| compound | system | theory | remark | result |
|---|---|---|---|---|
| GaAs(110) clean surface | reaction As(CH3)3(g) → As(CH3)2* + CH3* (dissociative adsorption; As(CH3)2 goes to the As atom and CH3 to the Ga atom) at two bonded surface atoms (bare Ga and bare As), 1.35 nm² surface cell | HSE06-D3(BJ)//r²SCAN+rVV10 | r2SCAN+rVV10 missed its lab check on barriers; a higher saddle may lie on the way; a lower path may exist | activation energy from the adsorbed state 2.72 eV; ΔE$_{TS}$ with reactants at infinite separation as reference 1.31 eV; reverse reaction barrier 2.61 eV |
| bare monoclinic WO3(001) | etch step CHF3(g) → CHF2 (on 1 O) + F (on 1 W) (CHF3 breaking its C-F bond), 1.08 nm² cell | rev-vdW-DF2//r²SCAN+rVV10 | not checked against measurements; a lower path may exist | activation energy from the adsorbed state 1.58 eV; saddle-point energy relative to the separated reactants 1.20 eV; E$_a$,rev 1.54 eV; effective barrier, defined as the largest rise from any state to a later state 1.58 eV |
| Si(111), with one Cl on each top Si atom | etch step (*Si)3SiCl + H2O(g) → (*Si)2SiCl(OH) + *SiH (H2O breaking the Si-Si back bond), 1.15 nm² cell | rev-vdW-DF2//r²SCAN+rVV10 | r2SCAN+rVV10 missed its lab check on barriers | activation energy from the adsorbed state 2.16 eV; saddle-point energy relative to the separated-reactant asymptote 2.06 eV; activation energy of the reverse reaction 1.61 eV; overall E$_a$ (max. rise from any state to a later state) 2.16 eV |
| otherwise H-terminated GaN(0001) under +3.0% in-plane strain | reaction NH3(g) + CH3* → NH2* + CH4(g) (exchange with a surface group; the molecule's H atom bonds to the surface group's C atom, and the rest of the molecule stays on the surface) at a surface Ga atom, 75% H coverage of the top-layer atoms, H bonded to a neighbouring Ga, lateral cell area 1.11 nm² | r²SCAN+rVV10 | not checked against measurements | activation energy from the adsorbed state 1.49 eV; ΔE$_{TS}$ with reactants at infinite separation as reference -0.43 eV; barrier for the back reaction of the adsorbed products 0.26 eV |
| hydroxylated α-Al2O3(0001), with 15.3 bridging OH per nm² | reaction Fe(CO)5 → Fe(CO)4* + CO (neutral ligand's displacement), 1.37 nm² cell | HSE06-D3(BJ)//r²SCAN+rVV10 | not checked against measurements | activation energy from the adsorbed state 1.78 eV; ΔE$_{TS}$ with reactants at infinite separation as reference 1.09 eV; barrier for the back reaction of the adsorbed products 0.82 eV; ΔE‡_overall, largest rise from any state to a subsequent one, desorption step included 1.78 eV |
| bixbyite-structure In$_2$O$_3$(111) fluorinated to 3.4 F per nm² | ligand transfer F* + Ga(NMe2)3 → NMe2* + GaF(NMe2)2, which hands NMe2 to a top In atom (originally bonded to 3 O and 3 F), 1.78 nm² surface cell | RPBE//r²SCAN+rVV10 | r2SCAN+rVV10 missed its lab check on barriers; a higher saddle may lie on the way; the reagent may bind far more strongly at the surface's O | activation energy from the adsorbed state 2.26 eV |
| F/NH-terminated β-Si$_3$N$_4$(0001) (6.0 F/nm², 6.0 NH/nm²) | etch step (*N)SiF3 + HF(g) + HF(g) → *NH + HF(g) + SiF4(g) (HF breaking the last Si-N back bond, with a second HF as the proton's relay; once the site has reacted with 2 HF), 1.50 nm² surface cell | HSE06-D3(BJ)//r²SCAN+rVV10 with a ωB97M-V cluster correction | r2SCAN+rVV10 missed its lab check on barriers | activation energy from the adsorbed state 1.41 eV; saddle-point energy relative to the separated-reactant asymptote 0.64 eV; transition-state energy relative to the adsorbed products 2.00 eV |
| amorphous HfF4 | ligand transfer F* + SiBr4 → Br* + SiFBr3, which hands Br to a top Hf atom (originally bonded to 6 F), 1.39 nm² cell | HSE06-D3(BJ)//r²SCAN+rVV10 | r2SCAN+rVV10 missed its lab check on barriers; one site of one small amorphous model | activation energy from the adsorbed state 0.73 eV; saddle-point energy relative to the separated reactants 0.07 eV; E$_{TS}$ − E$_{products}$(ads) 0.89 eV; max_(i<j) (E$_j$ − E$_i$) along the reaction path, including desorption 0.73 eV |